formula & symmetry & system & theory & result & experiment \\
\hline
cubic Fe6SiGe & Pm-3 & superlattice with 1/1 periodicity & PBEsol & density 7.997 g/cm³; mean distance to the nearest neighbour 2.297 Å; lattice constant a 4.489 Å; mean distance from Si to its 12 nearest neighbours 2.505 Å; mean distance from Ge to its 12 nearest neighbours 2.514 Å & - \\
orthorhombic HfZrCu2SnSiP2 & Pmm2 & superlattice with 1/1 periodicity & r2SCAN & density 7.769 g/cm³; mean distance to the nearest neighbour 2.553 Å; lattice constant a 3.688 Å; lattice constant b 3.689 Å; lattice constant c 9.514 Å; mean distance from Hf to its 12 nearest neighbours 2.915 Å & - \\
orthorhombic TaFe2Ni2Zn & Imm2 & superlattice with 1/1 periodicity & PBEsol & density 10.96 g/cm³; mean distance to the nearest neighbour 2.436 Å; lattice constant a 4.610 Å; lattice constant b 4.678 Å; lattice constant c 6.681 Å; mean distance from Fe to its 6 nearest neighbours 2.330 Å & - \\
tetragonal Cs4Cd4P2BiSb & P4mm & superlattice with 1/1 periodicity & r2SCAN & density 5.611 g/cm³; mean distance to the nearest neighbour 3.133 Å; mean distance from Bi to its 4 nearest neighbours 3.001 Å; mean distance from Sb to its 4 nearest neighbours 2.943 Å & - \\
tetragonal Mo2IrCo & I4/mmm & - & r2SCAN & density 13.35 g/cm³; mean distance to the nearest neighbour 2.680 Å; lattice constant a 3.790 Å; lattice constant c 7.672 Å; mean distance from Ir to its 12 nearest neighbours 2.691 Å & - \\
tetragonal Ti4Fe2IrRh & P4/mmm & superlattice with 1/1 periodicity & PBEsol & density 9.125 g/cm³; mean distance to the nearest neighbour 2.604 Å; lattice constant a 4.258 Å; lattice constant c 6.004 Å; mean distance from Ir to its 8 nearest neighbours 2.606 Å; mean distance from Rh to its 8 nearest neighbours 2.604 Å & - \\
orthorhombic MoWBC2 & Imm2 & superlattice with 3/3 periodicity & r2SCAN & density 11.20 g/cm³; mean distance to the nearest neighbour 1.881 Å; lattice constant a 2.851 Å; lattice constant b 3.261 Å; lattice constant c 30.10 Å & - \\
LiMgYAg & F-43m & 1 + 1 superlattice & r2SCAN & density 4.295 g/cm³; mean distance to the nearest neighbour 3.059 Å; lattice constant a 7.065 Å; mean distance from Mg to its 8 nearest neighbours 3.059 Å; mean distance from Li to its 8 nearest neighbours 3.059 Å & - \\
orthorhombic La2ZrTiSiGe & P222 & superlattice with 2/2 periodicity & r2SCAN & density 5.918 g/cm³; mean distance to the nearest neighbour 2.905 Å; lattice constant a 6.023 Å; lattice constant b 8.037 Å; lattice constant c 12.00 Å; mean distance from Si to its 4 nearest neighbours 2.764 Å & - \\
trigonal NaAgCdSeS & P3m1 & superlattice with 3/3 periodicity & r2SCAN & density 5.150 g/cm³; mean distance to the nearest neighbour 2.696 Å; lattice constant a 4.302 Å; lattice constant c 21.39 Å; mean distance from Se to its 7 nearest neighbours 2.834 Å; mean distance from S to its 7 nearest neighbours 2.823 Å & - \\
trigonal ZnCd5Se2Te4 & P3m1 & - & r2SCAN & density 5.609 g/cm³; mean distance to the nearest neighbour 2.697 Å; lattice constant a 4.478 Å; lattice constant c 22.09 Å; mean distance from Se to its 4 nearest neighbours 2.669 Å & - \\
monoclinic Sr2Ag2Pd2ZnGe3 & P2 & superlattice with 2/2 periodicity & r2SCAN & density 7.130 g/cm³; mean distance to the nearest neighbour 2.695 Å; lattice constant a 6.269 Å; lattice constant b 6.317 Å; lattice constant c 10.43 Å; β of the conventional cell 90.09 ° & - \\
V2Pd & P4/nmm & - & r2SCAN & density 8.324 g/cm³; mean distance to the nearest neighbour 2.573 Å; lattice constant a 2.982 Å; lattice constant c 9.345 Å; mean distance from V to its 14 nearest neighbours 2.762 Å & - \\
HfMn2Co2Zn & P-4m2 & 2 + 2 superlattice & PBEsol & density 10.41 g/cm³; mean distance to the nearest neighbour 2.485 Å; lattice constant a 4.741 Å; lattice constant c 6.690 Å; mean distance from Mn to its 6 nearest neighbours 2.365 Å; mean distance from Co to its 6 nearest neighbours 2.373 Å & - \\
tetragonal ZnGa2S4 & P-42m & - & HSE06 & density 3.774 g/cm³; lattice constant a 5.196 Å; lattice constant c 5.428 Å; mean distance from S to its 3 nearest neighbours 2.312 Å & ZnGa2S4 (defect chalcopyrite, I-4): density 3.8 g/cm³ (structure uncertain) \\
Sc3InSe3S3 & R3 & 1 + 1 superlattice & HSE06 & density 4.212 g/cm³; mean distance to the nearest neighbour 2.617 Å; lattice constant a 6.635 Å; lattice constant c 18.08 Å; mean distance from S to its 4 nearest neighbours 2.612 Å; mean distance from Se to its 4 nearest neighbours 2.707 Å & - \\
LaFeGe & P4/nmm & - & r2SCAN & density 7.175 g/cm³; mean distance to the nearest neighbour 2.603 Å; lattice constant a 4.194 Å; lattice constant c 7.037 Å; mean distance from Fe to its 4 nearest neighbours 2.409 Å & - \\
hexagonal Ti6AlSn & P-6m2 & superlattice with 1/1 periodicity & r2SCAN & density 5.205 g/cm³; mean distance to the nearest neighbour 2.881 Å; lattice constant a 5.826 Å; lattice constant c 4.698 Å; mean distance from Al to its 12 nearest neighbours 2.894 Å; mean distance from Sn to its 12 nearest neighbours 2.902 Å & - \\
Cu2AuGaS4 & I-42m & - & r2SCAN & density 5.675 g/cm³; mean distance to the nearest neighbour 2.294 Å; lattice constant a 5.398 Å; lattice constant c 10.48 Å; mean distance from S to its 4 nearest neighbours 2.317 Å & - \\
hexagonal Ni3Pd3Cd2 & P-6m2 & superlattice with 1/1 periodicity & r2SCAN & density 10.24 g/cm³; mean distance to the nearest neighbour 2.634 Å; lattice constant a 5.551 Å; lattice constant c 4.374 Å; mean distance from Pd to its 12 nearest neighbours 2.730 Å; mean distance from Ni to its 12 nearest neighbours 2.742 Å & - \\
orthorhombic Sr2AlInBi4 & Pmma & superlattice with 2/2 periodicity & r2SCAN & density 7.829 g/cm³; mean distance to the nearest neighbour 3.432 Å; lattice constant a 7.060 Å; lattice constant b 4.819 Å; lattice constant c 14.38 Å; mean distance from In to its 12 nearest neighbours 3.567 Å & - \\
RbO & Cmce & - & r2SCAN & density 3.808 g/cm³; mean distance to the nearest neighbour 2.167 Å; lattice constant a 7.087 Å; lattice constant b 7.307 Å; lattice constant c 6.835 Å; mean distance from Rb to its 6 nearest neighbours 2.843 Å & RbO (Immm): density 3.8 g/cm³ \\
orthorhombic Sc2SeSF2 & Pmm2 & superlattice with 3/3 periodicity & HSE06 & density 4.592 g/cm³; mean distance to the nearest neighbour 2.416 Å; lattice constant a 3.582 Å; lattice constant b 10.78 Å; lattice constant c 6.712 Å; mean distance from S to its 13 nearest neighbours 2.922 Å & - \\
rhombohedral ZnInAsSe & R3m & - & HSE06 & density 5.333 g/cm³; mean distance to the nearest neighbour 2.508 Å; lattice constant a 4.201 Å; lattice constant c 20.41 Å; mean distance from Se to its 4 nearest neighbours 2.583 Å & - \\
tetragonal BeHgGe2As4 & I-4 & - & HSE06 & density 6.075 g/cm³; mean distance to the nearest neighbour 2.369 Å; lattice constant a 5.652 Å; lattice constant c 11.20 Å; mean distance from Ge to its 4 nearest neighbours 2.448 Å & - \\
trigonal Au4In4SnBi & P3m1 & superlattice with 1/1 periodicity & r2SCAN & density 10.49 g/cm³; mean distance to the nearest neighbour 2.831 Å; lattice constant a 4.469 Å; lattice constant c 14.42 Å; mean distance from Sn to its 11 nearest neighbours 3.228 Å; mean distance from Bi to its 11 nearest neighbours 3.349 Å & - \\
monoclinic MgCoPtSi2 & C2/m & superlattice with 1/1 periodicity & r2SCAN & density 7.343 g/cm³; mean distance to the nearest neighbour 2.417 Å; lattice constant a 5.329 Å; lattice constant b 6.689 Å; lattice constant c 8.491 Å; β of the conventional cell 91.61 ° & - \\
trigonal Hf4S2Se5Te & P3m1 & - & r²SCAN+D3(BJ) & density 7.205 g/cm³; mean distance to the nearest neighbour 2.637 Å; lattice constant a 3.735 Å; lattice constant c 24.81 Å; mean distance from Hf to its 6 nearest neighbours 2.657 Å & - \\
tetragonal MnCoFe2 & P4/mmm & superlattice with 3/3 periodicity & PBEsol & density 8.651 g/cm³; mean distance to the nearest neighbour 2.409 Å; lattice constant a 2.785 Å; lattice constant c 16.75 Å; mean distance from Co to its 8 nearest neighbours 2.420 Å; mean distance from Mn to its 8 nearest neighbours 2.408 Å & - \\
tetragonal Rb2AgAuC4 & P-4m2 & superlattice with 2/2 periodicity & HSE06 & density 3.855 g/cm³; mean distance to the nearest neighbour 1.963 Å; lattice constant a 5.222 Å; lattice constant c 16.55 Å; mean distance from Au to its 2 nearest neighbours 1.992 Å; mean distance from Ag to its 2 nearest neighbours 1.994 Å & - \\
tetragonal RhAuCd2In2 & P4/mmm & superlattice with 4/4 periodicity & r2SCAN & density 9.418 g/cm³; mean distance to the nearest neighbour 2.744 Å; lattice constant a 4.495 Å; lattice constant c 26.33 Å; mean distance from In to its 10 nearest neighbours 3.044 Å; mean distance from Cd to its 10 nearest neighbours 3.045 Å & - \\
tetragonal TiPtCuAu & I-4m2 & - & r2SCAN & density 14.00 g/cm³; mean distance to the nearest neighbour 2.732 Å; lattice constant a 3.863 Å; lattice constant c 8.004 Å; mean distance from Cu to its 12 nearest neighbours 2.765 Å & - \\